DFT results

1. Al7N8Sc (space group #8), Ir substitutional on Sc (IrSc), alloy with an ordered atomic arrangement: DD-RSH-CAM distance from the Ir atom to its nearest neighbour, N (charge -3) 2.05 Å, displacement of the Ir atom from the lattice site (charge -3) 0.63 Å, distance from the Ir atom to its nearest neighbour, N (charge -4) 2.09 Å, displacement of the Ir atom from the lattice site (charge -4) 0.65 Å